{"formula": "monoclinic-phase ZrO2(-111) after hydroxylation, with 2.3 nm⁻² terminal OH, 2.3 nm⁻² bridging OH and 2.3 nm⁻² H2O", "case": "etch step *Zr + *OH + HCl(g) + H2O(g) → *Zr-Cl + H2O(g) + H2O(g) (HCl turning OH into H2O, with H2O as the proton's relay), 1.33 nm² cell", "xc": "RPBE//r2SCAN+rVV10", "remark": "not checked against measurements", "total binding energy of the two coadsorbed reactants relative to the free molecules and surface (negative if bound) [eV]": -0.22, "E(separated products) − E(separated reactants) [eV]": -0.46, "reaction energy from separated reactants to separated products at the most favorable site found [eV]": -0.41, "ΔE_rxn from isolated reactants to adsorbed products (before desorption) [eV]": -0.99, "energy required to desorb both gaseous products [eV]": 0.54}